Calculated properties

Calculations on Mn2Co3Ni3 in P4mm with PBEsol+DMFT yield a largest lasting moment of a d shell in the paramagnet of 3.067 μB and a largest instantaneous moment of a d shell of 3.351 μB.
Calculations on a neutral Zr vacancy in hexagonal Zr2S in P63/mmc, #194 (supercell of 24 atoms) with GFN1-xTB (tight binding) yield a density of states within about 0.4 eV of the Fermi level of 4.010 states/eV per atom.
Calculations on Ta replacing Zr in orthorhombic ZrI2Cl in Ama2, #40 (1 in every 8 substituted) with optB88-vdW (remark: doubtful) yield a density of states within about 0.4 eV of the Fermi level of 0.610 states/eV per atom.
With HSE06+D3(BJ), we obtain for In replacing W (site 1 of 2) in orthorhombic MoW2SnS8 in Pmm2, #25 (1 in every 4 substituted) a density of states within about 0.4 eV of the Fermi level of 0.259 states/eV per atom.
Calculations on orthorhombic CsPO2H2 in Pnma, #62 with HSE06 yield a calculated band gap of 6.7 eV.
Calculations on tetragonal CoSc2Mg in P4/mmm, #123 with HSE06 (remark: doubtful: it includes the strain energy of another functional's geometry) yield a formation energy of -0.3 eV per atom.
Calculations on monoclinic SnRbCl3(100) in P21/m, #11 (film thickness 22.0 Å) with r2SCAN+D3(BJ)-ATM yield an ionization potential of 6.0 eV.
Calculations on tetragonal Al4Fe3(100) in I4/mmm, #139 (film thickness 4.5 Å) with HSE06 yield a calculated band gap of 0.0 eV.
With r²SCAN, we obtain for Eu replacing La in pyrochlore Zr2La2O7 (1 in every 8 substituted) a substitution energy of 1.6 eV.
With LDA, we obtain for the (10-10) surface of NaGeSb in P63mc (13.9 Å film) (remark: doubtful: it includes the strain energy of another functional's geometry) a surface energy of 0.7 J/m².
Calculations on Se substituting for N in HfMoN in P4/nmm (1 in 8) with HSE06 yield a density of states within about 0.4 eV of the Fermi level of 0.287 states/eV per atom.
With GGA-PBEsol, we obtain for a neutral Nb antisite on the Cr site in rhombohedral NbCrCN in R3m, #160 (supercell size: 28 atoms, reference: pure elements) a formation energy of -1.3 eV.
With TM, we obtain for orthorhombic Ca3SrGe2 in Pmc21, #26 (remark: doubtful: it includes the strain energy of another functional's geometry) a formation energy of -0.6 eV per atom.
With r²SCAN, we obtain for the (110) surface of Hf5MnRh4 in P4/mmm (9.0 Å film) a net magnetic moment of 0.3 μB per atom.
With HSE06, we obtain for orthorhombic Al3Pt(100) in Pnma, #62 (film thickness 10.2 Å) a calculated band gap of 0.0 eV.
With HSE06, we obtain for CaYIr in F-43m (remark: doubtful: it includes the strain energy of another functional's geometry) a formation energy of -0.5 eV per atom.